CuHgSeCl (Pbam) by DFT-r2SCAN -> highest polar longitudinal frequency 279 cm-1
BaSrZnAs$_2$ (Cmc2$_1$) by r2SCAN and r2SCAN+rVV10 -> highest polar longitudinal frequency 209 cm-1
Cs$_2$Gd$_6$N$_2$Te$_7$ (C2/m) by r2SCAN+rVV10 and PBEsol -> highest polar longitudinal frequency 556 cm-1
Sr$_2$TmTaO$_6$ (P2$_1$/c) by DFT-r2SCAN -> highest polar longitudinal frequency 707 cm-1
CuAu-ordered Ga$_2$AsP by DFT-r2SCAN -> highest polar longitudinal frequency 371 cm-1
rhombohedral AgBiSe$_2$ (R$\bar{3}$m) by DFT-r2SCAN -> highest polar longitudinal frequency 160 cm-1
GdTa$_7$O$_{19}$ (P$\bar{6}$c2) by r2SCAN and HSE06 -> highest polar longitudinal frequency 1001 cm-1
V$_2$O$_5$ (P$\bar{1}$) by DFT-r2SCAN -> highest polar longitudinal frequency 1038 cm-1
Ca2Ti2O5Se2 (C2/m) by DFT-r2SCAN -> highest polar longitudinal frequency 1042 cm-1
KAlF4 (P21/m) by DFT-r2SCAN -> highest polar longitudinal frequency 787 cm-1
RbAuBr$_3$ (C2/m) by r2SCAN and r2SCAN+rVV10 -> highest polar longitudinal frequency 243 cm-1
Ga3VO7 (R3m) by DFT-r2SCAN -> highest polar longitudinal frequency 1042 cm-1
LaO(NO$_3$) (Pcca) by r2SCAN and r2SCAN+rVV10 -> highest polar longitudinal frequency 1635 cm-1
Rb2Zr(IO3)6 (R-3) by DFT-r2SCAN -> highest polar longitudinal frequency 833 cm-1
Ag6Mo2O7ClF3 (P3m1) by DFT-r2SCAN -> highest polar longitudinal frequency 854 cm-1
Tl2Nb6VCl18 (R-3) by r2SCAN+U and HSE06 -> highest polar longitudinal frequency 350 cm-1